First-principles data

- Sr<sub>2</sub>Ir<sub>2</sub>GaSi (strontium iridium gallium silicide) (P4mm, #99), substitutional arsenic on the silicon site, site fraction 1/4: r²SCAN+D3(BJ) density of states within about 0.4 eV of the Fermi energy 0.461 states/eV per atom
- intermetallic RuNi<sub>3</sub>Al<sub>4</sub> (Cmmm, #65), substitutional gold on the ruthenium site, site fraction 1/4: HSE06 density of states within about 0.4 eV of the Fermi energy 0.306 states/eV per atom
- Au4 Ge3 Sb1 Sr2 (C222, #21), substitutional calcium on the strontium site, site fraction 1/6: WC density of states within about 0.4 eV of the Fermi energy 0.371 states/eV per atom
- cubic zirconium(IV) carbide, substitutional cadmium on the zirconium site, site fraction 1/16: PBEsol density of states within about 0.4 eV of the Fermi energy 0.248 states/eV per atom